formula; case; method; bond length F-Br [Å]; height above the adsorbate-free surface's top heavy atom [Å]
α-cristobalite SiO2(101) with 4.9 single silanols per nm²; "F atom (in a molecule with no bond to the surface; bonded to Br) of intact adsorbed BrF3, coverage 0.61 per nm²"; r2SCAN+rVV10; 1.76; 2.3